Simulation summary

Formula, Space group, Case, Method, Remark, Result
zinc-blende SiGe, F-43m, under +1.5% shear between [001] and [110], Tersoff (force field), -, elastic strain energy 1.040 meV/atom; shear stress σs 1.044 GPa
gallium aluminum oxide (Ga2Al3O8), C2/m, -2% (010) biaxial strain, SevenNet-0 (machine-learned potential), -, elastic strain energy 7.716 meV/atom; avg. in-plane stress (+ = tension) -6.197 GPa
In3AlSe6, R3, -0.75% biaxial strain in the (0001) plane, r2SCAN, -, elastic strain energy 1.209 meV/atom; avg. in-plane stress (+ = tension) -1.073 GPa
Ga2Al2PAs3, Fmm2, -0.75% biaxial strain in the (001) plane, r2SCAN, -, elastic strain energy 1.009 meV/atom; avg. in-plane stress (+ = tension) -0.981 GPa
cubic perovskite CsYbCl3, -, +2.4% uniaxial strain parallel to [110], MACE-MPA-0 (machine-learned potential), -, elastic strain energy 2.050 meV/atom; uniaxial stress (tension positive) 0.846 GPa
intermetallic Pd2In3, P-3m1, +1.2% uniaxial strain parallel to [0001], PBEsol, doubtful, elastic strain energy 1.030 meV/atom
magnesium cadmium oxide (MgCd3O4), P-43m, -0.75% uniaxial strain parallel to [110], r2SCAN, -, elastic strain energy 0.170 meV/atom; uniaxial stress (tension positive) -0.486 GPa
InAl2NAs2, Imm2, -2.25% (100) biaxial strain, BLYP, -, elastic strain energy 10.91 meV/atom; avg. in-plane stress (+ = tension) -3.747 GPa
wurtzite ZnSe, P63mc, under +3.6% shear between [11-20] and [1-100], r2SCAN, -, elastic strain energy 2.780 meV/atom; shear stress σs 1.058 GPa
rhombohedral Sb2Te3, R-3m, -0.8% uniaxial strain along [1-100], MACE-MPA-0+D3(BJ) (machine-learned potential), -, elastic strain energy 0.222 meV/atom; uniaxial stress (tension positive) -0.284 GPa
indium scandium aluminum nitride (InScAl3N5), R3m, +1.2% uniaxial strain parallel to [0001], PBEsol, -, elastic strain energy 1.713 meV/atom; uniaxial stress (tension positive) 3.772 GPa
half-Heusler TiPdGe, -, -0.75% (110) biaxial strain, vdW-DF-C09, -, elastic strain energy 1.448 meV/atom; avg. in-plane stress (+ = tension) -1.920 GPa
Si4C3Ge, P-43m, -3% (001) biaxial strain, PBEsol+D3(BJ), -, elastic strain energy 22.81 meV/atom; avg. in-plane stress (+ = tension) -9.723 GPa
Si2N2O, Cmc21, "-4.5% (010) biaxial strain, out-of-plane dimension fixed", PBEsol, -, elastic strain energy 48.64 meV/atom; avg. in-plane stress (+ = tension) -14.79 GPa
Hg3SSe2, P3m1, -1.6% uniaxial strain parallel to [11-20], Stillinger-Weber (force field), -, elastic strain energy 1.259 meV/atom; uniaxial stress (tension positive) -0.930 GPa
magnesium vanadium oxide (MgV2O6), C2/m, "+1.6% (001) biaxial strain, out-of-plane dimension fixed", PBEsol, doubtful: this method may have relaxed the cell to another structure than the given one, elastic strain energy 1.919 meV/atom; avg. in-plane stress (+ = tension) 1.566 GPa